Compound & Symmetry & Functional & Remark & Result \\
\hline
MnCo5Al4 & P4/mmm & r²SCAN & - & elongation of the equilibrium shape 1.02; flatness of the equilibrium shape 1; mean surface energy of the equilibrium shape 2.385 J/m²; formation energy of a 5 nm particle -0.233 eV per atom; sphericity of the equilibrium shape 0.93 \\
N2TiZr2 & C2/m & r²SCAN & - & elongation of the equilibrium shape 1.1; flatness of the equilibrium shape 1.01; share of the equilibrium shape on its main form of face 32 %; mean surface energy of the equilibrium shape 1.83 J/m²; formation energy of a 5 nm particle -1.419 eV per atom; sphericity of the equilibrium shape 0.85 \\
Ag2Bi2La & Cmcm & r²SCAN & - & elongation of the equilibrium shape 1.02; flatness of the equilibrium shape 1.004; share of the equilibrium shape on its main form of face 37 %; mean surface energy of the equilibrium shape 0.68 J/m²; formation energy of a 5 nm particle -0.373 eV per atom; sphericity of the equilibrium shape 0.94 \\
La2O12W3 & C2/c & r²SCAN & with most of the surface rearranged & elongation of the equilibrium shape 1.32; flatness of the equilibrium shape 1.07; share of the equilibrium shape on its main form of face 27 %; mean surface energy of the equilibrium shape 0.561 J/m²; formation energy of a 5 nm particle -2.797 eV per atom; sphericity of the equilibrium shape 0.92 \\
Se4Tl3V & I-43m & r²SCAN+rVV10 & - & elongation of the equilibrium shape 1; flatness of the equilibrium shape 1; mean surface energy of the equilibrium shape 0.282 J/m²; formation energy of a 5 nm particle -0.566 eV per atom; sphericity of the equilibrium shape 0.93 \\
O12Pb4Ti3Zr & I4mm & r²SCAN & - & elongation of the equilibrium shape 1; share of the equilibrium shape on its main form of face 37 %; mean surface energy of the equilibrium shape 0.80 J/m²; formation energy of a 5 nm particle -2.483 eV per atom \\
As3CuGe2 & Cc & r²SCAN+rVV10 & - & elongation of the equilibrium shape 1.03; flatness of the equilibrium shape 1.022; mean surface energy of the equilibrium shape 0.87 J/m²; formation energy of a 5 nm particle 0.092 eV per atom; sphericity of the equilibrium shape 0.96 \\
zircon-type O4ScV & I41/amd & r²SCAN+U & - & elongation of the equilibrium shape 1.4; flatness of the equilibrium shape 1; share of the equilibrium shape on its main form of face 59 %; mean surface energy of the equilibrium shape 0.69 J/m²; formation energy of a 5 nm particle -2.996 eV per atom; sphericity of the equilibrium shape 0.863 \\
Al8Cu4Th & I4/mmm & r²SCAN+rVV10 & - & elongation of the equilibrium shape 1.03; flatness of the equilibrium shape 1; share of the equilibrium shape on its main form of face 29 %; mean surface energy of the equilibrium shape 1.397 J/m²; formation energy of a 5 nm particle -0.134 eV per atom; sphericity of the equilibrium shape 0.96 \\
CdC2N2H10Cl4 & P21/c & r²SCAN+D4 & - & elongation of the equilibrium shape 1.42; flatness of the equilibrium shape 1.067; share of the equilibrium shape on its main form of face 34 %; mean surface energy of the equilibrium shape 0.29 J/m²; formation energy of a 5 nm particle -0.612 eV per atom; sphericity of the equilibrium shape 0.89 \\
YHf2In4 & I4/mmm & r²SCAN+rVV10 & - & elongation of the equilibrium shape 1; flatness of the equilibrium shape 1.07; share of the equilibrium shape on its main form of face 27 %; mean surface energy of the equilibrium shape 1.456 J/m²; formation energy of a 5 nm particle -0.135 eV per atom; sphericity of the equilibrium shape 0.97 \\
Cu3La & Pnma & r²SCAN & - & elongation of the equilibrium shape 1.08; flatness of the equilibrium shape 1.02; share of the equilibrium shape on its main form of face 22 %; mean surface energy of the equilibrium shape 1.138 J/m²; formation energy of a 5 nm particle 0.012 eV per atom; sphericity of the equilibrium shape 0.96 \\
YPdSn & Pnma & r²SCAN+rVV10 & - & elongation of the equilibrium shape 1.01; flatness of the equilibrium shape 1.127; share of the equilibrium shape on its main form of face 28 %; mean surface energy of the equilibrium shape 1.39 J/m²; formation energy of a 5 nm particle -0.772 eV per atom; sphericity of the equilibrium shape 0.95 \\
ordered Mg0.25Zn0.75Se & I-42m & r²SCAN+rVV10 & - & elongation of the equilibrium shape 1; flatness of the equilibrium shape 1.02; share of the equilibrium shape on its main form of face 66 %; mean surface energy of the equilibrium shape 0.56 J/m²; formation energy of a 5 nm particle -0.863 eV per atom; sphericity of the equilibrium shape 0.909 \\
Ir2Sc7Te2 & Imm2 & r²SCAN & - & elongation of the equilibrium shape 1.54; flatness of the equilibrium shape 1.038; share of the equilibrium shape on its main form of face 43 %; mean surface energy of the equilibrium shape 0.95 J/m²; formation energy of a 5 nm particle -0.805 eV per atom; sphericity of the equilibrium shape 0.91 \\
rock-salt ThC & Fm-3m & r²SCAN & - & elongation of the equilibrium shape 1; flatness of the equilibrium shape 1; share of the equilibrium shape on its main form of face 100 %; mean surface energy of the equilibrium shape 0.882 J/m²; formation energy of a 5 nm particle -0.255 eV per atom; sphericity of the equilibrium shape 0.81 \\
Li4ZnSi & P6/mmm & r²SCAN & - & elongation of the equilibrium shape 1; flatness of the equilibrium shape 1.229; share of the equilibrium shape on its main form of face 48 %; mean surface energy of the equilibrium shape 0.70 J/m²; formation energy of a 5 nm particle -0.146 eV per atom; sphericity of the equilibrium shape 0.94 \\
B2NiW2 & Immm & r²SCAN & - & elongation of the equilibrium shape 1.03; flatness of the equilibrium shape 1.04; share of the equilibrium shape on its main form of face 52.7 %; mean surface energy of the equilibrium shape 3.30 J/m²; formation energy of a 5 nm particle -0.187 eV per atom; sphericity of the equilibrium shape 0.94 \\
CrSi2-type Ge2Ta & - & r²SCAN & - & elongation of the equilibrium shape 1.12; flatness of the equilibrium shape 1; share of the equilibrium shape on its main form of face 48 %; mean surface energy of the equilibrium shape 1.49 J/m²; formation energy of a 5 nm particle -0.010 eV per atom; sphericity of the equilibrium shape 0.96 \\
CaNi2P2 & I4/mmm & r²SCAN+rVV10 & - & elongation of the equilibrium shape 1; flatness of the equilibrium shape 1.27; mean surface energy of the equilibrium shape 1.299 J/m²; formation energy of a 5 nm particle -0.796 eV per atom; sphericity of the equilibrium shape 0.93 \\
BaNb5O8 & P4/m & r²SCAN & - & elongation of the equilibrium shape 1.41; flatness of the equilibrium shape 1; share of the equilibrium shape on its main form of face 50 %; mean surface energy of the equilibrium shape 1.27 J/m²; formation energy of a 5 nm particle -2.582 eV per atom; sphericity of the equilibrium shape 0.90 \\
Sc5Se4 & I4/m & r²SCAN+rVV10 & - & elongation of the equilibrium shape 1.45; flatness of the equilibrium shape 1; share of the equilibrium shape on its main form of face 57 %; mean surface energy of the equilibrium shape 0.759 J/m²; formation energy of a 5 nm particle -1.371 eV per atom; sphericity of the equilibrium shape 0.88 \\
Ag3Bi8S13 & C2/m & r²SCAN+rVV10 & - & elongation of the equilibrium shape 1.21; flatness of the equilibrium shape 1.01; share of the equilibrium shape on its main form of face 32 %; mean surface energy of the equilibrium shape 0.463 J/m²; formation energy of a 5 nm particle -0.266 eV per atom; sphericity of the equilibrium shape 0.92 \\
Ga3Sc5 & C2/m & r²SCAN & - & elongation of the equilibrium shape 1.01; flatness of the equilibrium shape 1.113; share of the equilibrium shape on its main form of face 16 %; mean surface energy of the equilibrium shape 1.38 J/m²; formation energy of a 5 nm particle -0.373 eV per atom; sphericity of the equilibrium shape 0.97 \\